{"formula": "W2Pt4CuNi", "sg": "P4/nmm", "xc": "BEEF-vdW", "average DOS within approximately ±0.4 eV of the Fermi level [states/eV per atom]": 0.690}
{"formula": "Ce2AgAuSn2", "sg": "P3m1", "xc": "HSE06", "computed band-gap energy [eV]": 0.00}
{"formula": "C6H12N4O8Sn", "sg": "P-1", "xc": "TPSSh", "computed band-gap energy [eV]": 3.79}
{"formula": "InGa2AlSb4", "sg": "Aem2", "xc": "PBEsol+D3", "remark": "doubtful: it includes the strain energy of another functional's geometry", "energy relative to the I-4 ordering [meV per atom]": 1.948}
{"formula": "Li2HPSe4", "sg": "P1", "xc": "GW (G0W0@r2SCAN)", "computed minimum direct energy gap [eV]": 3.398}
{"formula": "WAlO4", "sg": "C2/m", "case": "+3% biaxial strain in the (100) plane", "xc": "r2SCAN", "remark": "doubtful", "hole effective mass (harmonic mean over directions) [m₀]": 5.448}
{"formula": "Pt3Co2", "sg": "Cmmm", "xc": "LDA", "magnetization M [μ_B/atom]": 0.98}
{"formula": "iron diboride (FeB2)", "sg": "P6/mmm", "xc": "WC", "magnetization M [μ_B/atom]": 0.24}
{"formula": "Ni5Co2SiGe3", "sg": "P3m1", "case": "+3.6% shear strain between [1-100] and [11-20]", "xc": "PBEsol", "computed band-gap energy [eV]": 0.00}
{"formula": "In3Ga2AsSb4", "sg": "R3m", "case": "+1% biaxial strain in the (0001) plane", "xc": "r2SCAN", "cell parameter a [Å]": 4.499, "unit-cell parameter c [Å]": 54.38, "D_calc [g/cm³]": 5.465, "mean nearest-neighbor separation [Å]": 2.679, "min. As–1NN distance [Å]": 2.465, "distance from As to its farthest first-shell neighbor [Å]": 2.719}
{"formula": "Co2NiAl2", "sg": "R3m", "xc": "EAM (force field)", "bulk elastic modulus [GPa]": 137}
{"formula": "ZrNbCu2Sn4", "sg": "Cm", "case": "at 16 GPa", "xc": "PBEsol", "volume per atom [Å^3/atom]": 16.9}
{"formula": "SrTl2Se2O8", "sg": "R-3m", "xc": "LAK", "remark": "doubtful: it includes the strain energy of another functional's geometry", "ΔH_f [eV per atom]": -1.46}
{"formula": "LaZn4", "sg": "Cmcm", "xc": "r2SCAN", "computed band-gap energy [eV]": 0.00}
{"formula": "TiSeS4", "sg": "P2/m", "xc": "r2SCAN0", "onset energy of strong light absorption (abs. coeff. 10/μm) [eV]": 1.970, "reflectivity at 589 nm [%]": 49.56, "index of refraction n for 589 nm light": 5.546, "extinction coefficient k at 589 nm": 1.061, "index of refraction n for 193 nm light": 1.361, "extinction coefficient k at 193 nm": 2.922}
{"formula": "Ca2PtO4", "sg": "Cmmm", "case": "at 12 GPa", "xc": "HSE06", "remark": "doubtful", "hole effective mass (harmonic mean over directions) [m₀]": 1.566}
{"formula": "HgCdSSe", "sg": "Cm", "xc": "r2SCAN", "volume per atom [Å^3/atom]": 27.5}
{"formula": "CrCo3", "sg": "Pmmn", "xc": "r2SCAN", "remark": "doubtful", "magnetization M [μ_B/atom]": 0.40}
{"formula": "SrNi2O3", "sg": "Cmmm", "xc": "LDA", "remark": "doubtful: it includes the strain energy of another functional's geometry", "ΔH_f [eV per atom]": -1.69}
{"formula": "TaAg4", "sg": "C2/m", "xc": "PBEsol", "transverse wave speed c_T in a polycrystalline solid [km s⁻¹]": 1.809, "θ_D from elastic constants [K]": 238.0}
{"formula": "HfZr2CrN4", "sg": "C2", "case": "on the lattice of HfZr2TiN4", "xc": "PBEsol", "average DOS within approximately ±0.4 eV of the Fermi level [states/eV per atom]": 0.398, "degree of spin polarisation around E_F [%]": 12.73, "max. atomic spin moment m_s [μB]": 2.320}
{"formula": "TiNbSb", "sg": "P4/nmm", "xc": "r2SCAN", "average DOS within approximately ±0.2 eV of the Fermi level [states/eV per atom]": 0.508, "Voigt–Reuss–Hill shear modulus [GPa]": 82.40, "isotropic Young's modulus in the Voigt–Reuss–Hill (VRH) scheme [GPa]": 207.6, "total energy with respect to the I4mm structure [meV per atom]": 14.33, "ν (Hill average)": 0.259, "longitudinal acoustic velocity (polycrystalline average) [km s⁻¹]": 5.706}
{"formula": "yttrium oxide bromide (YOBr)", "sg": "P4/nmm", "xc": "HSE06+D3", "volume per atom [Å^3/atom]": 20.8}
{"formula": "Pb7S5Se2", "sg": "C2/m", "xc": "PET-MAD-S 1.6 (machine-learned potential)", "Voigt–Reuss–Hill shear modulus [GPa]": 25.74, "isotropic Young's modulus in the Voigt–Reuss–Hill (VRH) scheme [GPa]": 66.56, "ν (Hill average)": 0.293, "longitudinal acoustic velocity (polycrystalline average) [km s⁻¹]": 3.397, "transverse wave speed c_T in a polycrystalline solid [km s⁻¹]": 1.839, "θ_D from elastic constants [K]": 202.2}